Calculated properties

Task: estimate the DFT (r2SCAN) result for Li5Sn2 [R-3m].
Answer: formation enthalpy -0.44 eV per atom
As measured, it has a formation enthalpy of -282 kJ/mol (δ).

Task: estimate the DFT-PBEsol result for In8AsO8 [Fm-3m].
Answer: formation enthalpy -1.14 eV per atom

Task: estimate the r2SCAN+rVV10 result for Se5S [C2].
Answer: formation enthalpy 0.02 eV per atom

Task: estimate the hybrid DFT (HSE06) result for Ge2O3 [R-3c].
Answer: formation enthalpy -1.45 eV per atom

Task: estimate the DFT (r2SCAN) result for BeAl2C2 [P63/mmc].
Answer: formation enthalpy -0.11 eV per atom

Task: estimate the DFT (r2SCAN) result for Sc2TcRu [Fm-3m].
Answer: formation enthalpy -0.27 eV per atom

Task: estimate the DFT-PBEsol result for Sc5Si9 [Amm2].
Answer: formation enthalpy -0.62 eV per atom

Q: What does r2SCAN+rVV10 give for AlTe (aluminum monotelluride) [P63/mmc]?
A: The formation enthalpy is -0.44 eV per atom.

Task: estimate the DFT (r2SCAN) result for HfTa2N2 [P63/mmc].
Answer: formation enthalpy -1.29 eV per atom

Q: What does DFT (r2SCAN) give for W6O15N [Pmma]?
A: The formation enthalpy is -2.13 eV per atom.

Q: What does DFT (r2SCAN) give for GaSn9 [I-4]?
A: The formation enthalpy is 0.02 eV per atom.

Task: estimate the DFT (r2SCAN) result for Zn3Ti4N7 [R3].
Answer: formation enthalpy -1.09 eV per atom

Task: estimate the r2SCAN+rVV10 result for PbGe2I6 [R-3].
Answer: formation enthalpy -0.44 eV per atom

Q: What does DFT (r2SCAN) give for Zr3S4 [Pm-3m]?
A: The formation enthalpy is -1.72 eV per atom.

Q: What does DFT (r2SCAN) give for DyCo2B2 [I4/mmm]?
A: The formation enthalpy is -0.54 eV per atom.

Task: estimate the r2SCAN+rVV10 result for ordered Ga0.5Al0.5Si3As [R3m].
Answer: formation enthalpy -0.17 eV per atom